{"formula": "InCuPdTi", "sg": "No. 216", "xc": "r²SCAN", "NN Pd–In separation [Å]": 2.73, "NN Ti–Cu separation [Å]": 2.73, "NN Ti–Pd separation [Å]": 2.73}
{"formula": "ZrCrCeO6", "sg": "No. 102", "xc": "r2SCAN+U", "NN Cr–O separation [Å]": 1.90, "NN Zr–O separation [Å]": 2.07, "NN Ce–O separation [Å]": 2.18}
{"formula": "Tl3K6Cl14", "sg": "No. 143", "xc": "r2SCAN+rVV10", "NN Tl–Cl separation [Å]": 2.45, "NN K–Cl separation [Å]": 2.97}
{"formula": "WV3", "sg": "No. 225", "xc": "r²SCAN", "shortest V–V distance [Å]": 2.63, "NN V–W separation [Å]": 2.63}
{"formula": "MnCu5Br12", "sg": "No. 12", "xc": "r2SCAN+U+rVV10", "NN Cu–Br separation [Å]": 2.42, "NN Mn–Br separation [Å]": 2.59}
{"formula": "Ca2SrGe4", "sg": "No. 71", "xc": "r²SCAN", "shortest Ge–Ge distance [Å]": 2.54, "NN Ca–Ge separation [Å]": 3.05, "NN Sr–Ge separation [Å]": 3.35}
{"formula": "Al3Zn4", "sg": "No. 12", "xc": "r²SCAN", "NN Zn–Al separation [Å]": 2.58, "shortest Zn–Zn distance [Å]": 2.61}
{"formula": "CaLa", "sg": "P4/nmm", "xc": "r²SCAN", "shortest La–La distance [Å]": 3.71, "shortest Ca–Ca distance [Å]": 3.84}
{"formula": "tantalum monoboride", "sg": "No. 63", "xc": "r²SCAN", "shortest B–B distance [Å]": 1.89, "NN Ta–B separation [Å]": 2.39}
{"formula": "PdIrSc2", "sg": "No. 225", "xc": "r²SCAN", "NN Sc–Ir separation [Å]": 2.81, "NN Sc–Pd separation [Å]": 2.81}
{"formula": "Ca2Pt2Al3", "sg": "C2/m", "xc": "r²SCAN", "NN Pt–Al separation [Å]": 2.53, "NN Ca–Pt separation [Å]": 2.96}
{"formula": "Ti4InTe8", "sg": "No. 166", "xc": "r2SCAN+rVV10", "NN Ti–Te separation [Å]": 2.77, "NN In–Te separation [Å]": 3.07}
{"formula": "Fr2TlAuCl6", "sg": "Fm-3m", "xc": "r2SCAN+rVV10", "NN Au–Cl separation [Å]": 2.59, "NN Tl–Cl separation [Å]": 2.70, "NN Fr–Cl separation [Å]": 3.74}
{"formula": "RhLa2Ge3", "sg": "No. 25", "xc": "r²SCAN", "NN Rh–Ge separation [Å]": 2.43, "shortest Ge–Ge distance [Å]": 2.50, "NN La–Rh separation [Å]": 3.19, "NN La–Ge separation [Å]": 3.20}
{"formula": "C24H26N4O14", "sg": "No. 2", "xc": "r2SCAN+rVV10", "NN H–O separation [Å]": 0.98, "NN C–H separation [Å]": 1.08, "NN C–O separation [Å]": 1.22, "NN O–N separation [Å]": 1.23, "NN C–N separation [Å]": 1.34, "shortest C–C distance [Å]": 1.38}
{"formula": "KAs4O6At", "sg": "No. 191", "xc": "r2SCAN+rVV10", "NN As–O separation [Å]": 1.81, "NN K–O separation [Å]": 3.08, "NN As–At separation [Å]": 3.65}
{"formula": "Fe3PdAl4", "sg": "P2/m", "xc": "r²SCAN", "NN Fe–Al separation [Å]": 2.52, "NN Pd–Al separation [Å]": 2.57}
{"formula": "ScRhPtIn", "sg": "I-4m2", "xc": "r²SCAN", "NN Rh–In separation [Å]": 2.82, "NN Sc–Pt separation [Å]": 2.82, "NN Sc–Rh separation [Å]": 2.82}
{"formula": "Pd2Ba3O7", "sg": "No. 139", "xc": "r²SCAN", "NN Pd–O separation [Å]": 1.99, "NN Ba–O separation [Å]": 2.68}
{"formula": "Sr4AsSe2Cl", "sg": "No. 139", "xc": "r2SCAN+rVV10", "NN Sr–As separation [Å]": 3.00, "NN Sr–Cl separation [Å]": 3.10, "NN Sr–Se separation [Å]": 3.11}
{"formula": "alpha-cadmium tellurite", "xc": "r²SCAN", "NN Te–O separation [Å]": 1.87, "NN Cd–O separation [Å]": 2.21}
{"formula": "Bi2PdCa6", "sg": "No. 189", "xc": "r2SCAN+rVV10", "NN Ca–Pd separation [Å]": 3.05, "NN Ca–Bi separation [Å]": 3.25}
{"formula": "HfMnN2", "sg": "No. 141", "xc": "r²SCAN", "NN Hf–N separation [Å]": 2.19, "NN Mn–N separation [Å]": 2.19}
{"formula": "Ni6Mg2C", "sg": "No. 123", "xc": "r²SCAN", "NN Ni–C separation [Å]": 1.87, "shortest Ni–Ni distance [Å]": 2.52, "NN Mg–Ni separation [Å]": 2.53}